DFT results

Calculations on a Ga atom (bonded to 4 N at 1.90 to 1.93 Å; 1.9 Å from the defect's centre; 1.5 Å into the GaN from the interface at the N face (000-1) of GaN) at an N dangling bond (backed by three Ga) (charge 0; spin moment 1 μB; 1.0 Å into the GaN from the interface at the N face (000-1) of GaN) in a stack of SiO2 on polar GaN surfaces with r2SCAN ΔSCF on HSE06 geometries (remark: atoms' shifts narrowly missed their lab check; one small model of the interface; the mean of any spin-split line) yield an E_B(Ga 2p) − ⟨E_B⟩(Ga 2p inside defect-free GaN) of -0.10 eV.
Calculations on a Ga atom (neighbours O at 1.88, 1.92, 2.00 and 2.14 Å; H at 1.60 Å; nearest metal Ga at 3.06 Å; 1.6 Å from the defect) at interstitial H (charge -1; as H on metal; nearest metals Ga at 1.6 Å, Ga at 2.6 Å, In at 2.7 Å, Zn at 2.9 Å and Ga at 3.0 Å) in non-crystalline InGaZnO4 with HSE06 ΔSCF on r2SCAN geometries (remark: not checked against measurements; a learned potential made the glass; usually not the lowest form at this charge; without the cell's charged background, about 0.2 eV higher per unit of positive charge) yield an E_B(Ga 2p) − ⟨E_B(Ga 2p, defect-free film)⟩ of -0.52 eV.
With HSE06 ΔSCF on r2SCAN geometries, we obtain for a Ga atom (neighbours O at 1.84, 1.85, 1.86 and 1.89 Å; nearest metal Ga at 2.97 Å; 2.32 Å from the defect) at interstitial H (charge +1; as a hydroxyl; nearest metals Ga at 2.3 Å, Zn at 2.6 Å, Ga at 2.9 Å, In at 3.1 Å and Ga at 3.2 Å) in amorphous phase of In-Ga-Zn-O with 2:2:1 cation stoichiometry (remark: not checked against measurements; a learned potential made the glass; includes a lasting rearrangement of the glass; without the cell's charged background, about 0.2 eV higher per unit of positive charge) an E_B(Ga 2p) − ⟨E_B(Ga 2p, defect-free film)⟩ of 0.46 eV.
With r2SCAN ΔSCF, we obtain for a Ga atom (with a share of the trapped electrons; neighbours O at 1.85, 1.89 and 1.99 Å; nearest metal Ga at 2.53 Å; 1.61 Å from the defect) at an O vacancy (charge 0; the missing O was bonded to 3 Ga; nearest metals Ga at 1.4 Å, Ga at 1.6 Å, Ga at 3.3 Å, Zn at 3.3 Å and Zn at 3.3 Å) in amorphous phase of In-Ga-Zn-O with 1:3:2 cation stoichiometry (remark: not checked against measurements; a learned potential made the glass) an E_B(Ga 2p) − ⟨E_B(Ga 2p, defect-free film)⟩ of -0.37 eV.
With PBEsol ΔSCF on HSE06 geometries, we obtain for a Ga atom (bonded to 1 H at 1.58 Å, 1 O at 1.93 Å and 2 As at 2.41 to 2.44 Å; 0.8 Å into the GaAs from the interface) in a stack of overlayer of Al2O3 on (001)-oriented GaAs terminated by gallium atoms (remark: atoms' shifts narrowly missed their lab check; one small model of the interface) a Ga 2p CLS vs. mean BE inside GaAs of -0.11 eV, a ΔE_B(Ga 2p, initial state) relative to the GaAs interior mean of -0.50 eV and a total minus initial-state Ga 2p core-level shift (both relative to the mean line inside the GaAs) of 0.39 eV.
Calculations on a Ga atom (neighbours O at 1.84, 1.85 and 1.89 Å; H at 1.59 Å; nearest metal In at 2.99 Å; 1.59 Å from the defect) at an O vacancy holding one H (charge +1; as H on metal; the missing O was bonded to 3 In and 1 Ga; nearest metals Ga at 1.8 Å, In at 2.3 Å, In at 2.4 Å, In at 2.8 Å and In at 3.7 Å) in amorphous In-Ga mixed oxide with a molar In-to-Ga ratio of 3:1 with HSE06 ΔSCF on r2SCAN geometries (remark: not checked against measurements; a learned potential made the glass; without the cell's charged background, about 0.2 eV higher per unit of positive charge) yield an E_B(Ga 2p) − ⟨E_B(Ga 2p, defect-free film)⟩ of 0.33 eV.
Calculations on a Ga atom (neighbours O at 1.88, 1.91, 1.94, 1.95 and 1.96 Å; nearest metal Ga at 2.83 Å; 2.47 Å from the defect) at interstitial H (charge +1; as a hydroxyl; nearest metals Ga at 2.4 Å, Ga at 2.5 Å, Ga at 3.0 Å, Ga at 3.3 Å and Ga at 3.4 Å) in non-crystalline Ga2O3 with HSE06 ΔSCF on r2SCAN geometries (remark: not checked against measurements; a learned potential made the glass; without the cell's charged background, about 0.2 eV higher per unit of positive charge) yield an E_B(Ga 2p) − ⟨E_B(Ga 2p, defect-free film)⟩ of 0.39 eV.
Calculations on a Ga atom (neighbours O at 1.84, 1.95, 1.97, 1.98 and 2.02 Å; nearest metal Ga at 2.82 Å; 2.48 Å from the defect) at an O vacancy (charge +2; the missing O was bonded to 1 In and 3 Ga; nearest metals In at 2.0 Å, Ga at 2.3 Å, Ga at 2.5 Å, Ga at 2.6 Å and Ga at 2.9 Å) in amorphous In-Ga oxide (In:Ga = 1:1) with HSE06 ΔSCF on r2SCAN geometries (remark: not checked against measurements; a learned potential made the glass; without the cell's charged background, about 0.2 eV higher per unit of positive charge) yield an E_B(Ga 2p) − ⟨E_B(Ga 2p, defect-free film)⟩ of 0.53 eV.
With r2SCAN ΔSCF, we obtain for a Ga atom (neighbours O at 1.85, 1.86, 1.88 and 1.90 Å; nearest metal Ga at 2.77 Å; 3.15 Å from the defect) at an O vacancy (charge +2; the missing O was bonded to 3 Ga; nearest metals Ga at 2.1 Å, Ga at 2.6 Å, Ga at 2.7 Å, Ga at 3.1 Å and Ga at 3.4 Å) in amorphous In-Ga oxide (In:Ga = 1:5) (remark: not checked against measurements; a learned potential made the glass; includes a lasting rearrangement of the glass; without the cell's charged background, about 0.2 eV higher per unit of positive charge) an E_B(Ga 2p) − ⟨E_B(Ga 2p, defect-free film)⟩ of 0.56 eV.
With LAK ΔSCF on r2SCAN geometries, we obtain for a Ga atom (neighbours O at 1.85, 1.86, 1.86 and 1.90 Å; nearest metal Ga at 2.93 Å; 2.84 Å from the defect) at interstitial H (charge +1; as a hydroxyl; nearest metals Zn at 2.5 Å, Zn at 2.7 Å, Zn at 2.8 Å, Ga at 2.8 Å and Ga at 3.1 Å) in amorphous Ga-Zn mixed oxide with a molar Ga-to-Zn ratio of 1:2 (remark: not checked against measurements; a learned potential made the glass; includes a lasting rearrangement of the glass; without the cell's charged background, about 0.2 eV higher per unit of positive charge) an E_B(Ga 2p) − ⟨E_B(Ga 2p, defect-free film)⟩ of -0.04 eV.
With PBEsol ΔSCF on HSE06 geometries, we obtain for a Ga atom (bonded to 2 N at 1.84 to 1.85 Å and 1 O at 1.92 Å; 1.9 Å from the defect's centre; 1.5 Å into the Al0.25Ga0.75N from the interface at the Ga face (0001) of Al0.25Ga0.75N) at an N vacancy (charge +3; 1.5 Å into the Al0.25Ga0.75N from the interface at the Ga face (0001) of Al0.25Ga0.75N) in a stack of Al2O3/Al0.25Ga0.75N(0001) interface (remark: atoms' shifts narrowly missed their lab check; one small model of the interface; the glass has partly ordered; includes a wider rearrangement of the stack; atoms move off their sites; not converged with the cell's size) a ΔBE (Ga 2p, same atom, with defect minus without) of 1.75 eV and an initial-state part of the defect-induced Ga 2p BE shift (same atom, with vs. without the defect) of 1.93 eV.
Calculations on a Ga atom (with a share of the trapped electrons; neighbours O at 1.84, 1.85 and 1.98 Å; nearest metal Ga at 2.51 Å; 1.45 Å from the defect) at an O vacancy (charge 0; the missing O was bonded to 2 Ga and 2 Zn; nearest metals Ga at 1.4 Å, Ga at 1.6 Å, Zn at 2.3 Å, Zn at 2.8 Å and Zn at 2.9 Å) in amorphous Ga-Zn mixed oxide with a molar Ga-to-Zn ratio of 1:1 with HSE06 ΔSCF on r2SCAN geometries (remark: not checked against measurements; a learned potential made the glass) yield an E_B(Ga 2p) − ⟨E_B(Ga 2p, defect-free film)⟩ of -0.10 eV.
Calculations on a Ga atom (neighbours O at 1.83, 1.83 and 1.87 Å; H at 1.61 Å; nearest metal Zn at 2.89 Å; 1.61 Å from the defect) at interstitial H (charge -1; as H on metal; nearest metals Ga at 1.6 Å, Zn at 2.0 Å, Zn at 2.8 Å, Zn at 2.9 Å and Zn at 3.1 Å) in amorphous Ga-Zn mixed oxide with a molar Ga-to-Zn ratio of 1:5 with HSE06 ΔSCF on r2SCAN geometries (remark: not checked against measurements; a learned potential made the glass; usually not the lowest form at this charge; includes a lasting rearrangement of the glass; without the cell's charged background, about 0.2 eV higher per unit of positive charge) yield an E_B(Ga 2p) − ⟨E_B(Ga 2p, defect-free film)⟩ of -0.33 eV.
Calculations on the nearest metal to an H on metal at an O vacancy holding one H (charge +1) in amorphous Ga-Zn oxide (Ga:Zn = 5:1) with HSE06 ΔSCF on r2SCAN geometries (remark: not checked against measurements; a learned potential made the glass; without the cell's charged background, about 0.2 eV higher per unit of positive charge; some sites include a lasting rearrangement of the glass) yield a mean Ga 2p core-level binding-energy shift over 6 Ga sites (relative to the Ga mean in the defect-free film) of 0.09 eV, a lowest shift in Ga 2p core-electron binding energy (ΔCEBE) among 6 gallium sites, measured from the gallium mean in the defect-free film of -0.17 eV and a XPS binding-energy shift of Ga 2p from the gallium average in the defect-free film (highest value among 6 sites where the probed atom is Ga) of 0.29 eV.
Calculations on a Ga atom (with a share of the trapped electrons; neighbours O at 1.97, 1.97 and 1.98 Å; H at 1.88 Å; nearest metal Zn at 2.37 Å; 1.82 Å from the defect) at an O vacancy holding one H (charge -1; as H on metal; the missing O was bonded to 2 Ga and 1 Zn; nearest metals Ga at 1.8 Å, Zn at 2.0 Å, Ga at 2.4 Å, Zn at 2.5 Å and Zn at 3.1 Å) in amorphous phase of In-Ga-Zn-O with 1:3:6 cation stoichiometry with LAK ΔSCF on r2SCAN geometries (remark: not checked against measurements; a learned potential made the glass; it may ionize in a larger cell; metals trap two of the electrons, and in HSE06 such forms are almost never as stable as charge +1; without the cell's charged background, about 0.2 eV higher per unit of positive charge) yield an E_B(Ga 2p) − ⟨E_B(Ga 2p, defect-free film)⟩ of -0.80 eV.
With HSE06 ΔSCF on r2SCAN geometries, we obtain for Sn on In's site in CuAu-I ordered InGaAs2 (P-4m2) (In and Ga in alternate (001) planes (the real alloy is mostly random), charge +1, atom: Ga with 4 As at 2.47 to 2.52 Å, 4.2 Å from the defect) (remark: such values missed their lab check, which had only other elements; one k-point can split like atoms by about 0.3 eV) a Ga 2p core-level shift (CLS) referenced to the ideal bulk crystal of 0.25 eV.